DFT results

Formula & Case & Functional & Remark & Result \\
\hline
near-interface V_In at the cation-terminated In0.5Ga0.5As(001)/Al2O3 interface & 9.3 Å into the In0.5Ga0.5As from interface 2, the lower cation-terminated (001) face of In0.5Ga0.5As against Al2O3, at a site bonded to 4 As & HSE06 hybrid DFT & one site in one model; one charge is only metastable; the defect moves or rebonds away from this site; this method missed its lab check & E(+2/+1) − EV, with EV of In0.5Ga0.5As -0.19 eV; (+2/+1) charge transition level below the CBM of In0.5Ga0.5As 0.71 eV; (+2/+1) charge transition level above the VBM of amorphous Al2O3 1.68 eV; thermodynamic transition level (+2/+1), energy below the conduction band minimum of amorphous Al2O3 3.75 eV \\
Ga vacancy point defect near the junction of InP(001) and In0.5Ga0.5As lattice-coherent with it in the plane & distance from interface 1 into In0.5Ga0.5As = 2.3 Å, 4 bonds to As & TASK & one site in one model; the same calculation in HSE06 missed its lab check & E(-2/-3) − EV, with EV of In0.5Ga0.5As 0.54 eV \\